Calculated properties

## (OH + H)/Si(100)-(2×1) (one pair per dimer, all OH on one side of the row), C atom (in C4F5; bonded to 2 F and C; 1.9 Å above the adsorbate-free surface's top heavy atom) of reacted hexafluorobutadiene (split into C4F5 (on Si) and F (on Si)), coverage 0.85 per nm²
HSE06 ΔSCF on r2SCAN+rVV10 geometries results
remark: its lab check passed, but had no case like this; other products may be lower; less sure, as electrons probably drifted into a level that the hole pulls down
core-level C 1s binding energy (from the vacuum level of the adsorbate-free surface, calibrated to one measured line): 293.97 eV

## the first transition state in the aqueous cleavage of the Si-N bond of SiCl(OH)2-NHSiH3 (a cluster model of nitride with leftover Cl) by acid hydrolysis with H3O⁺, 3 further explicit waters, etchant at 1 mol/L, associative path; at this point: Si-O forms
B3LYP-D4/C-PCM results
Si-N distance (bond to the leaving group): 1.849 Å
magnitude of the imaginary frequency: 131 cm-1
Si-O distance (forming bond): 2.342 Å
angle between the forming bond and the bond to the leaving group: 175 degrees

## a-InGaZnO (In:Ga:Zn = 2:1:2), In atom (neighbours O at 2.11, 2.13, 2.13, 2.28, 2.32 and 2.38 Å; nearest metal Ga at 3.06 Å; 5.18 Å from the defect) at an O vacancy (charge +1; the missing O was bonded to 1 In, 1 Ga and 1 Zn; nearest metals Ga at 1.8 Å, Zn at 1.9 Å, In at 2.4 Å, Zn at 3.3 Å and Zn at 3.4 Å)
r2SCAN meta-GGA results
remark: not checked against measurements; a learned potential made the glass; this method's Ga and In couplings were 30 to 70% too small in two measured radicals; the isotropic part lacks core polarization; this form is never the stable one in HSE06
isotropic ¹¹⁵In hyperfine coupling: 37.1 MHz
principal ¹¹⁵In hyperfine value (smallest in size): 36.1 MHz
principal ¹¹⁵In hyperfine value (middle in size): 36.3 MHz
principal ¹¹⁵In hyperfine value (largest in size): 38.9 MHz

## non-crystalline Si3N4 functionalized with NH2 at 4.3 groups/nm² and NH at 4.3 groups/nm², N atom (bonded to 2 C and Sn, and to Si of the surface) of intact adsorbed Sn(NMe2)4, coverage 0.86 per nm²
r2SCAN on r2SCAN+rVV10 geometries results
remark: one small patch, and a learned potential made the glass; the surface is metastable, as it has a lower form; partly dissociated, with a bond stretched by over 18%; a bond of the surface opens
Bader charge of N (ground state): -1.49 e
Bader charge of N (with the core hole, counting its charge): -1.32 e
adsorbate's gain of Bader electrons with the core hole (which overstates the charge transfer): 0.19

## wurtzite Al0.75Sc0.25N co-doped with Si on 2.08% of cation sites and C on 2.08% of anion sites, stress-free, one quasi-random Al35Sc12SiCN47 cell
r2SCAN+rVV10 results
effective coordination number of N: 3.8
mean bond length of N: 1.929 Å
effective coordination number of C: 3.8
mean bond length of C: 1.916 Å

## cubic Cu (No. 225), cleavage along a (100) plane doped with Sn at Cu sites, 3.92 Sn per nm² or 1 per 4 primitive cells of the plane, neutral cell, cut between atomic planes 1.79 Å apart, with Sn on the relaxed surface after cleaving
r2SCAN meta-GGA results
Bader charge of Sn: 0.24 e
shortest Sn-Cu distance: 2.583 Å
height of Sn above the outermost host atom: 0.54 Å

## aqueous oxidation of the Si-Si bond of SiH3-SiH3 (a cluster model of silicon) by H2O2 with NH3, 3 further explicit waters, etchant at 1 mol/L, its parts already together, an alternative to the lowest path found, multistep oxidation
ωB97M-V/SMD//B3LYP-D4 results
remark: this method missed its lab check
Gibbs energy barrier at 25 °C (largest rise from the reactants or any minimum reached first): 89.7 kJ/mol

## 3-layer stack of InSe in AbbA BccB AbbA stacking, sites lettered from the bottom, anions in capitals, in an applied vertical field D/ε0, positive upward, atoms held fixed, steps are vacuum above minus below, without the applied field's own drop
rev-vdW-DF2 results
remark: not checked against measurements
electrostatic potential step at 2 V/nm: 4482.7 mV